Task: estimate the a mean-field microkinetic model on RPBE//rev-vdW-DF2 (worse than guessing on published processes) result for thermal atomic layer deposition of Ru on Ru(0001) using Ru(CO)<sub>5</sub>, O<sub>2</sub> and CH<sub>3</sub>OH, pulsed in that order (doses: 10 Pa for 2 s then 100 Pa for 10 s then 100 Pa for 10 s, with 5 s purges) (remark: this model missed its lab check; the model has no sink for the precursor's carbon, so any that stays limits growth; unlimited, CVD-like growth from an endless supply of gas).
Answer: net GPC (Ru, 100 °C) 770 atoms/nm², net GPC (Ru, 200 °C) 130000 atoms/nm², net GPC (Ru, 300 °C) 140000 atoms/nm² and net GPC (Ru, 400 °C) 130000 atoms/nm²